Calculated properties

thermal ALD of TiSi2 on Si/Ti-terminated C54-TiSi2(131) (axes a < b < c) from TiCpCl3, then SiH2I2, doses: 10 Pa for 2 s then 100 Pa for 10 s, with 5 s purges / a mean-field microkinetic model on r2SCAN+rVV10//rev-vdW-DF2 (worse than guessing on published processes) (remark: this model missed its lab check; the model has no sink for the precursor's carbon, so any that stays limits growth; some by-products' volatility is assumed; saturation is unsure, as dense layers rebuild the surface; no growth of TiSi2, with solid SiC favoured; that may be false, as this functional puts deposition too far uphill) / net areal density of Si atoms added per cycle at 100 °C 0.00 atoms/nm² / net areal density of Ti atoms added per cycle at 100 °C 0.00 atoms/nm² / net areal density of Si atoms added per cycle at 200 °C 0.00 atoms/nm² / net areal density of Ti atoms added per cycle at 200 °C 0.00 atoms/nm² / net areal density of Si atoms added per cycle at 300 °C 0.00 atoms/nm² / net areal density of Ti atoms added per cycle at 300 °C 0.00 atoms/nm²